* barium copper oxide (BaCuO2) (Cmcm, orthorhombic): r2SCAN+U (remark: with a line 91% as strong at 487 cm⁻¹) position of the strongest IR band 408 1/cm